formula  case  functional  remark  shift in the O K-edge absorption threshold with respect to the same atom without the defect [eV]  O K-edge XANES centroid shift (same atom, with defect minus without) [eV]
amorphous InGaZnO4  O atom (neighbours Ga at 1.89 Å (which has 4 O), Ga at 2.05 Å (5 O), In at 2.32 Å (5 O), In at 2.35 Å (5 O); 2.8 Å from the defect) at an O vacancy (charge 0; the missing O was bonded to 3 In and 1 Zn; nearest metals Zn at 1.6 Å, In at 1.6 Å, In at 2.3 Å, In at 2.5 Å and Ga at 3.6 Å)  r2SCAN with half a core hole  such values missed their lab check; a learned potential made the glass  -0.92  -0.21
amorphous In2O3  O atom (neighbours In at 2.01 Å (which has 5 O), In at 2.06 Å (5 O), In at 2.12 Å (6 O); 2.94 Å from the defect) at an O vacancy (charge +2; the missing O was bonded to 4 In; nearest metals In at 2.5 Å, In at 2.6 Å, In at 2.6 Å, In at 2.8 Å and In at 3.3 Å)  LAK with a full core hole on r2SCAN geometries  such values missed their lab check; a learned potential made the glass  -0.16  0.30
amorphous In-Ga-Zn-O (In:Ga:Zn = 1:1:2)  O atom (neighbours Ga at 1.82 Å (which has 4 O), In at 2.09 Å (5 O), In at 2.13 Å (5 O); 2.74 Å from the defect) at an O vacancy (charge +2; the missing O was bonded to 1 In and 2 Ga; nearest metals In at 2.2 Å, Ga at 3.0 Å, Ga at 3.0 Å, Zn at 3.1 Å and Ga at 3.4 Å)  LAK with a full core hole on r2SCAN geometries  such values missed their lab check; a learned potential made the glass  -0.77  -0.11
amorphous InZnO_x (In/Zn = 1/1)  O atom (neighbours Zn at 2.07 Å (which has 4 O), In at 2.13 Å (5 O), In at 2.14 Å (5 O), In at 2.14 Å (5 O); 2.26 Å from the defect) at an O vacancy (charge +2; the missing O was bonded to 4 In; nearest metals In at 2.3 Å, In at 2.3 Å, In at 2.3 Å, In at 2.5 Å and In at 3.3 Å)  r2SCAN with half a core hole  such values missed their lab check; a learned potential made the glass; the structure isn't a minimum in HSE06; includes a lasting rearrangement of the glass  -0.20  -0.08
amorphous In-Ga-Zn-O (In:Ga:Zn = 1:1:4)  O atom (neighbours Zn at 1.92 Å (which has 4 O), Zn at 2.00 Å (4 O), Zn at 2.01 Å (4 O), Zn at 2.05 Å (4 O); 2.42 Å from the defect) at an O vacancy (charge +2; the missing O was bonded to 1 Ga and 3 Zn; nearest metals Zn at 2.2 Å, Zn at 2.4 Å, Ga at 2.4 Å, Zn at 2.6 Å and Ga at 3.1 Å)  LAK with a full core hole on r2SCAN geometries  such values missed their lab check; a learned potential made the glass  -0.10  -0.29
amorphous In-Ga oxide (In:Ga = 1:1)  O atom (neighbours Ga at 1.90 Å (which has 4 O), Ga at 1.96 Å (4 O), In at 2.27 Å (5 O), In at 2.32 Å (5 O); 2.5 Å from the defect) at an O vacancy (charge +2; the missing O was bonded to 1 In and 2 Ga; nearest metals In at 2.1 Å, Ga at 2.2 Å, Ga at 2.3 Å, Ga at 2.7 Å and Ga at 3.2 Å)  r2SCAN with half a core hole  such values missed their lab check; a learned potential made the glass; includes a lasting rearrangement of the glass  0.13  -0.62
amorphous InZnO_x (In/Zn = 1/3)  O atom (neighbours Zn at 1.85 Å (which has 4 O), Zn at 1.86 Å (4 O), In at 2.02 Å (6 O); 3.45 Å from the defect) at an O vacancy (charge +2; the missing O was bonded to 4 Zn; nearest metals Zn at 2.4 Å, Zn at 2.5 Å, Zn at 2.6 Å, Zn at 2.6 Å and Zn at 3.3 Å)  r2SCAN with half a core hole  such values missed their lab check; a learned potential made the glass; includes a lasting rearrangement of the glass  -0.59  0.06
amorphous In-Ga-Zn-O (In:Ga:Zn = 2:1:2)  O atom (neighbours Ga at 1.85 Å (which has 4 O), Ga at 1.87 Å (4 O), Zn at 2.09 Å (3 O); 3.16 Å from the defect) at an O vacancy (charge 0; the missing O was bonded to 1 In, 1 Ga and 2 Zn; nearest metals Zn at 1.6 Å, Ga at 1.8 Å, Zn at 1.8 Å, In at 2.9 Å and Zn at 3.4 Å)  r2SCAN with a full core hole  such values missed their lab check; a learned potential made the glass  -0.38  -0.01